Computed values

crystal & case & functional & remark & result \\
\hline
α-quartz SiO$_2$(0001) with a surface F density of 9.7 nm⁻² & etch step (*O)2SiF2 + HF(g) → (*O)SiF3 + *OH (HF breaking the Si-O back bond), cell area 1.44 nm² & r2SCAN+rVV10 & not checked against measurements & binding energy of the reactant to the surface (negative if bound) -0.32 eV; reaction energy ΔE$_r$ (product relative to isolated reactants) -0.11 eV; reaction energy from separated reactants to product at the most favorable site found -0.44 eV \\
2×1-reconstructed Si(100) with each dimer atom terminated by one H & reaction Si-H* + AlCl3 → Si-AlCl2* + HCl (ligand exchange on a hydrogen-ended surface), 1.18 nm² supercell & ωB97M-V//r2SCAN+rVV10 & not checked against measurements & binding energy before reaction (negative if bound) -0.77 eV; reaction energy with both reactants and products at infinite separation 0.97 eV; reaction energy from separated reactants to adsorbed products, before desorption 0.47 eV; E$_{des}$ of the gaseous product 0.50 eV \\